{"formula": "AcCuPb", "sg": "#194", "xc": "r²SCAN", "theoretical density [g/cc]": 9.77, "decomposition energy (negative if stable) [meV per atom]": 8, "E_coh [eV/atom]": 3.91, "density of states at the Fermi level [per eV per atom]": 0.13}
{"formula": "LiAuF6", "sg": "#148", "xc": "r²SCAN", "theoretical density [g/cc]": 5.44, "decomposition energy (negative if stable) [meV per atom]": -121, "E_coh [eV/atom]": 2.92}
{"formula": "ThCl2", "sg": "#166", "xc": "rev-vdW-DF2", "theoretical density [g/cc]": 6.48, "decomposition energy (negative if stable) [meV per atom]": 19, "density of states at the Fermi level [per eV per atom]": 0.46}
{"formula": "α-SrTa2O6", "xc": "r²SCAN", "theoretical density [g/cc]": 7.64, "decomposition energy (negative if stable) [meV per atom]": -30, "E_coh [eV/atom]": 7.16}
{"formula": "WReFe", "sg": "#156", "xc": "r²SCAN", "theoretical density [g/cc]": 16.40, "decomposition energy (negative if stable) [meV per atom]": 46, "E_coh [eV/atom]": 6.69, "density of states at the Fermi level [per eV per atom]": 0.39}
{"formula": "TcIrB4", "sg": "P21/m", "xc": "r2SCAN+rVV10", "theoretical density [g/cc]": 10.08, "decomposition energy (negative if stable) [meV per atom]": 8, "E_coh [eV/atom]": 6.88, "density of states at the Fermi level [per eV per atom]": 0.17}
{"formula": "LiSbS2", "sg": "#9", "xc": "r2SCAN+rVV10", "theoretical density [g/cc]": 3.79, "decomposition energy (negative if stable) [meV per atom]": 29, "E_coh [eV/atom]": 3.41}
{"formula": "ScTaO4", "sg": "#119", "xc": "r²SCAN", "theoretical density [g/cc]": 6.10, "E_coh [eV/atom]": 7.34}
{"formula": "Li2Ca3AgSb3", "sg": "Amm2", "xc": "r²SCAN", "theoretical density [g/cc]": 4.50, "decomposition energy (negative if stable) [meV per atom]": -3, "E_coh [eV/atom]": 3.23}
{"formula": "β-SrUO4", "xc": "r²SCAN", "theoretical density [g/cc]": 7.22, "E_coh [eV/atom]": 6.54}
{"formula": "KAcO2", "sg": "#194", "xc": "r²SCAN", "theoretical density [g/cc]": 6.09, "E_coh [eV/atom]": 5.28}
{"formula": "Pb5Te3I4", "sg": "P-1", "xc": "r2SCAN+rVV10", "theoretical density [g/cc]": 6.73, "decomposition energy (negative if stable) [meV per atom]": 54, "E_coh [eV/atom]": 2.96}
{"formula": "alpha-WO3", "sg": "#129", "xc": "r²SCAN", "theoretical density [g/cc]": 6.90, "decomposition energy (negative if stable) [meV per atom]": 10, "E_coh [eV/atom]": 6.43, "lab value": "WO3 (P21/c): cohesive energy 2439.8 kJ/mol, or 6.3217 eV per atom (atomisation enthalpy at 298 K); WO3 (monoclinic, P21/c): density 7.2 g/cm³"}
{"formula": "CaPtN", "sg": "#38", "xc": "r2SCAN+rVV10", "theoretical density [g/cc]": 7.80, "decomposition energy (negative if stable) [meV per atom]": 107, "E_coh [eV/atom]": 5.13, "density of states at the Fermi level [per eV per atom]": 0.31}
{"formula": "CsScI4", "sg": "#82", "xc": "r2SCAN+rVV10", "theoretical density [g/cc]": 4.15, "E_coh [eV/atom]": 3.29}
{"formula": "Cs2Li2ZrTe4", "sg": "#12", "xc": "GGA-PBEsol", "theoretical density [g/cc]": 5.05}